Calculated properties

clean (100) surface of TiN, reaction Hf(OtBu)4 → Hf(OtBu)3* + OtBu* (Hf(OtBu)4 = tetrakis(tert-butoxo)hafnium), 1.78 nm² supercell
functional: r²SCAN+rVV10
remark: not checked against measurements
reaction energy (from the separated reactants to the adsorbed products): -2.67 eV

bare W(110) slab, reaction Hf(NMe2)4 → C8H23HfN4* + H* (by C-H scission; Hf(NMe2)4 = tetrakis(dimethylamido)hafnium) at a full inhibitor layer of butanethiol (bound by BuSH → C4H9S* + ½ H2; 6.1 per nm²), less one molecule per cell,, 1.48 nm² supercell
functional: r²SCAN+rVV10
remark: not checked against measurements; a product has no bond to the surface, and might desorb; the reference layer relaxed to a lower form
reaction energy (from the separated reactants to the adsorbed products): 0.34 eV

bare Pt(111) slab, reaction Ru(tmm)(CO)3 → Ru(tmm)(CO)2* + CO* (Ru(tmm)(CO)3 = tricarbonyl(trimethylenemethane)ruthenium) at a full inhibitor layer of acetic acid (bound by AcOH → C2H3O2* + ½ H2; 7.2 per nm²), less one molecule per cell,, 1.67 nm² supercell
functional: rev-vdW-DF2//r²SCAN+rVV10
remark: not checked against measurements; a spectator ligand has slipped on or left its metal; a surface atom is drawn up, over an unknown barrier; includes a rearrangement of the surface; the inhibitors move aside, over an unknown barrier
reaction energy (from the separated reactants to the adsorbed products): 2.07 eV

germanium (100) surface, 2×1 dimer reconstruction, with one hydrogen atom on each dimer atom, reaction HfCl4 → HfCl3* + Cl*, 1.28 nm² supercell
functional: HSE06-D3(BJ)//r²SCAN+rVV10
remark: not checked against measurements
reaction energy (from the separated reactants to the adsorbed products): 0.41 eV

amorphous SiO₂ surface bearing 4.1 OH groups per nm², reaction [C8H17O3P]H* + MoO2Cl2 → [C8H17O3P]MoO2Cl* + HCl at a full inhibitor layer of octylphosphonic acid (bound by OctPO3H2 + OH* → PC8H18O3* + H2O; 4.1 per nm²), 1.45 nm² supercell
functional: HSE06-D3(BJ)//r²SCAN+rVV10
remark: not checked against measurements; a chelated product may be lower; one patch of a glass that a learned potential made; the slab has a lower form
reaction energy (from the separated reactants to the adsorbed products): 0.15 eV

amorphous MoO₃ with 4.1 OH/nm² (model of the native oxide on Mo), reaction O-H* + Ru(EtCp)2 → O-Ru(EtCp)* + EtCpH (Ru(EtCp)2 = bis(ethylcyclopentadienyl)ruthenium) at a full inhibitor layer of 3-hexyne (bound by hexyne + H* → C6H11*; 2.7 per nm²), less one molecule per cell,, 1.46 nm² supercell
functional: r²SCAN+rVV10
remark: not checked against measurements; one patch of a glass that a learned potential made
reaction energy (from the separated reactants to the adsorbed products): -0.12 eV

β-Si₃N₄(0001) with 6.0 Si-H/nm² and 6.0 NH/nm², reaction N-H* + Ru(EtCp)2 → N-Ru(EtCp)* + EtCpH (Ru(EtCp)2 = bis(ethylcyclopentadienyl)ruthenium), 1.50 nm² supercell
functional: HSE06-D3(BJ)//r²SCAN+rVV10
remark: not checked against measurements; other bonds change too
reaction energy (from the separated reactants to the separated products): 1.48 eV

native oxide of Co metal (wurtzite CoO(0001) model, 5.7 bridging OH groups per nm²), reaction [C4H9O3P]H* + HfCl4 → [C4H9O3P]HfCl3* + HCl at a full inhibitor layer of butylphosphonic acid (bound by BuPO3H2 → PC4H10O3* + H*; 2.8 per nm²), 1.40 nm² supercell
functional: rev-vdW-DF2//r²SCAN+rVV10
remark: not checked against measurements; a chelated product may be lower; this method nearly closes the oxide's gap
reaction energy (from the separated reactants to the adsorbed products): -1.39 eV
reaction energy (from the separated reactants to the separated products): -0.94 eV

amorphous HfO₂ surface bearing 6.7 OH groups per nm², reaction acetone → C3H5O* + H* (as an enolate), 1.19 nm² supercell
functional: ωB97M-V//r²SCAN+rVV10
remark: not checked against measurements; one patch of a glass that a learned potential made
reaction energy (from the separated reactants to the adsorbed products, with the surface annealed): -0.58 eV

hydroxylated hexagonal La2O3(0001), with 10.0 OH per nm², reaction [C6H6N]* + HfCl4 → Cl* + [C6H6N]HfCl3 at a full inhibitor layer of aniline (bound by aniline + OH* → C6H6N* + H2O; 3.3 per nm²), 1.20 nm² cell
functional: ωB97M-V//r²SCAN+rVV10
remark: not checked against measurements; in the adsorbed product the ligand only bridges to the surface; other bonds change too; the slab has a lower form; the surface has many forms, and lower ones may exist
reaction energy (from the separated reactants to the adsorbed products): -1.35 eV

bare Ru(0001), reaction [C6H5S]* + HfCp(NMe2)3 → NMe2* + [C6H5S]Hf(C5H5)(NMe2)2* (HfCp(NMe2)3 = (cyclopentadienyl)tris(dimethylamido)hafnium) at a full inhibitor layer of benzenethiol (bound by PhSH → C6H5S* + ½ H2; 1.9 per nm²), 1.57 nm² cell
functional: r²SCAN+rVV10
remark: not checked against measurements
reaction energy (from the separated reactants to the adsorbed products): -0.02 eV

bare Rh(111) slab, reaction C4H9S* → C4H8 + SH* at a full inhibitor layer of butanethiol (bound by BuSH → C4H9S* + ½ H2; 7.0 per nm²), 0.99 nm² supercell
functional: rev-vdW-DF2//r²SCAN+rVV10
remark: r2SCAN+rVV10 missed its lab check on layers' densities and losses; its electronic state is in doubt; r2SCAN+rVV10's magnetism here may be an artefact
reaction energy (to the adsorbed products): 0.65 eV
reaction energy (to the separated products): 1.03 eV
desorption energy of the gaseous product: 0.37 eV

bare cubic TaN(100), distorted, reaction MoO2Cl2 → MoO2Cl* + Cl* at a full inhibitor layer of aniline (bound by aniline → C6H6N* + ½ H2; 3.9 per nm²), 1.54 nm² cell
functional: rev-vdW-DF2//r²SCAN+rVV10
remark: not checked against measurements; a surface atom is drawn up, over an unknown barrier; its electronic state is in doubt; the ideal slab's distortion is peculiar to this cell
reaction energy (from the separated reactants to the adsorbed products): -0.70 eV

bare Co(0001) slab, reaction CoCp(CO)2 → Co(CO)2* + C5H5* (CoCp(CO)2 = dicarbonyl(cyclopentadienyl)cobalt), 0.84 nm² supercell
functional: rev-vdW-DF2//r²SCAN+rVV10
remark: not checked against measurements; a structure isn't fully relaxed; other bonds change too
reaction energy (from the separated reactants to the adsorbed products): -2.55 eV

Si0.5Ge0.5(100)-(2×1), with one H on each dimer atom, reaction Si-H* + RuCp2 → Si-Ru(C5H5)* + CpH (with further changes of bonds; RuCp2 = bis(cyclopentadienyl)ruthenium), 1.22 nm² cell
functional: rev-vdW-DF2//r²SCAN+rVV10
remark: not checked against measurements; one random arrangement of the alloy; other bonds change too
reaction energy (from the separated reactants to the separated products): 0.25 eV

bare Mo(110) slab, reaction MoOF4 → MoOF3* + F* at a full inhibitor layer of acetic acid (bound by AcOH → C2H3O* + O* + ½ H2; 3.9 per nm²), 1.54 nm² supercell
functional: optB88-vdW//r²SCAN+rVV10
remark: not checked against measurements
reaction energy (from the separated reactants to the adsorbed products): -1.43 eV

bare Cu(111) slab, reaction [C4H9S]* + AlH3(NMe3) → H* + [C4H9S]AlH2(NMe3) (AlH3(NMe3) = trihydrido(trimethylamine)aluminium) at a full inhibitor layer of butanethiol (bound by BuSH → C4H9S* + ½ H2; 6.1 per nm²), less one molecule per cell,, 1.48 nm² supercell
functional: rev-vdW-DF2//r²SCAN+rVV10
remark: not checked against measurements
reaction energy (from the separated reactants to the adsorbed products): -0.84 eV
reaction energy (from the separated reactants to the separated products): 0.49 eV

rutile SnO₂(110) terminated by 4.7 terminal and 4.7 bridging OH groups per nm², reaction O-H* + Hf(NMe2)4 → O-Hf(NMe2)3* + HNMe2 (Hf(NMe2)4 = tetrakis(dimethylamido)hafnium), 1.29 nm² supercell
functional: HSE06-D3(BJ)//r²SCAN+rVV10
remark: not checked against measurements; includes a surface proton's move; sensitive to the slab's thickness
reaction energy (from the separated reactants to the adsorbed products): -2.24 eV
reaction energy (from the separated reactants to the separated products): -1.91 eV
desorption energy of the gaseous product: 0.33 eV

hydrogen-terminated 4H-SiC(0001) surface with one H bonded to each topmost Si, reaction Si-H* + MoF6 → Si-F* + MoHF5, 0.98 nm² supercell
functional: rev-vdW-DF2//r²SCAN+rVV10
remark: not checked against measurements; on the hexagonally stacked one of this polytype's two terraces
reaction energy (from the separated reactants to the adsorbed products): -0.26 eV
reaction energy (from the separated reactants to the separated products): 0.03 eV
desorption energy of the gaseous product: 0.29 eV

Cu2O(100) with 5.6 bridging OH per nm² (a model of copper's native oxide), carrying the product of O-H* + Ru(EtCp)(NC4H4) → O-Ru(EtCp)* + pyrrole, reaction Ru(EtCp)* + H2 → RuH(EtCp)* + H* (with that H on an atom that held the fragment), 1.43 nm² supercell
functional: r²SCAN+rVV10
remark: not checked against measurements; the precursor's own reaction is doubtful
reaction energy (from the separated reactants to the adsorbed products): 0.53 eV

OH-terminated a-WO₃ (4.1 OH/nm²) as a model for tungsten native oxide, reaction Mo(MeCp)(CO)2(NO) → Mo(MeCp)(CO)(NO)* + CO (Mo(MeCp)(CO)2(NO) = dicarbonyl(methylcyclopentadienyl)(nitrosyl)molybdenum), 1.46 nm² supercell
functional: r²SCAN+rVV10
remark: not checked against measurements; one patch of a glass that a learned potential made
reaction energy (from the separated reactants to the adsorbed products): 0.17 eV
reaction energy (from the separated reactants to the separated products): 0.34 eV
desorption energy of the gaseous product: 0.18 eV

Si(100)-2×1 fully covered by H–Si–Si–NH₂ dimers with the same orientation along the row, reaction N-H* + MoOCl4 → N-MoOCl3* + HCl, 1.18 nm² supercell
functional: r²SCAN+rVV10
remark: not checked against measurements; the adsorbed by-product has given its proton to another atom
reaction energy (from the separated reactants to the adsorbed products): -1.56 eV
desorption energy of the gaseous product: 1.21 eV

amorphous InGaZnO₄ surface bearing 6.9 OH groups per nm², reaction Ru(dmbd)(CO)3 → Ru(dmbd)(CO)2* + CO (Ru(dmbd)(CO)3 = tricarbonyl(2,3-dimethylbutadiene)ruthenium), 1.16 nm² supercell
functional: r²SCAN+rVV10
remark: not checked against measurements; one patch of a glass that a learned potential made; the slab has a lower form
reaction energy (from the separated reactants to the adsorbed products): 0.04 eV
reaction energy (from the separated reactants to the separated products): 0.38 eV
desorption energy of the gaseous product: 0.34 eV